Calculated properties

r2SCAN predicts that tetragonal CaAuGa3 intermetallic [I4mm] has a shear modulus of 28.9 GPa, a Young's modulus of 76.6 GPa, a Poisson ratio of 0.33, a density of 7.49 g/cm³, a hydrostatic bulk modulus of 71.7 GPa and a universal anisotropy index of 0.43. r2SCAN predicts that orthorhombic Ti6C4As [Cmcm] has a colour CIELAB (L*) of 74, a colour CIELAB (a*) of 1, a colour CIELAB (b*) of 0.00 and a colour CIELAB (C*) of 1. r2SCAN predicts that Hf2Ni2Cu2InAl [P-4m2] has a width of hyperbolic range of 0.00 eV and a mean interband ε2 from 800 to 2500 nm of 31. r²SCAN+U predicts that SrCaFe(PO4)2 [P-1] has a nearest neighbours (P–O) of 1.52 Å, a nearest neighbours (Fe–O) of 1.98 Å, a nearest neighbours (Ca–O) of 2.28 Å and a nearest neighbours (Sr–O) of 2.54 Å. r²SCAN+rVV10 shifted to the HSE06 gap gives tetragonal cesium rubidium thallium bromide (CsRbTl2Br8) [I-4] a refractive index at 589 nm (across c) of 1.96 and a refractive index at 589 nm (along c) of 1.94. HSE06 predicts that orthorhombic cesium zinc titanium sulfide (Cs2ZnTiS4) [Fddd] has a calculated band gap of 3.49 eV. r2SCAN gives CuMg2Se3 [P63/mcm] a bulk modulus of 62 GPa. r²SCAN+rVV10 gives rhombohedral sodium lithium mercury chloride (NaLiHg2Cl6) [R-3] an electrons per atom (filled shells, Hg 5d) of 9.9, a band centre from the valence band top (filled shells, Hg 5d) of -5.06 eV, an electrons per atom (filled shells, Cl 3p) of 5.6 and a band centre from the valence band top (filled shells, Cl 3p) of -1.28 eV. r²SCAN+rVV10 gives C18H10N4 [C2/c] a mean Bader basin volume (C) of 10.2 Å³, a mean Bader basin volume (H) of 6.1 Å³ and a mean Bader basin volume (N) of 22.1 Å³. r²SCAN+rVV10 gives Ti3Te4 [P63/m] a states at Fermi level with spin-orbit coupling of 0.43 per eV per atom. r2SCAN gives monoclinic yttrium gallium oxide (Y4Ga2O) [P2_1/m] a bulk modulus of 62 GPa. r2SCAN predicts that orthorhombic lead platinum oxide (Pb2PtO4) [Pbam] has a hydrostatic bulk modulus of 37.0 GPa. r²SCAN+rVV10 predicts that orthorhombic barium bismuth selenide (BaBiSe3) [P2_12_12_1] has an electron density of states mass of 1.2 m_e, an effective density of conduction states at 300 K of 3.5e+19 per cm³, a distance to the next conduction band of 0.00 eV, a hole mass of 0.96 m_e, a hole density of states mass of 1.9 m_e and an effective density of valence states at 300 K of 6.6e+19 per cm³. r²SCAN+rVV10 gives K2PuSe3 [C2/m] a band centre from the valence band top (filled shells, Se 4p) of -1.40 eV. r2SCAN predicts that orthorhombic ScMnGa intermetallic [Imma] has a shear modulus of 62.0 GPa, a Young's modulus of 149 GPa, a Poisson ratio of 0.20, a density of 5.48 g/cm³, a hydrostatic bulk modulus of 82.7 GPa and a universal anisotropy index of 0.02. r2SCAN predicts that BaMg2CrH8 [P-3m1] has a calculated band gap of 0.07 eV.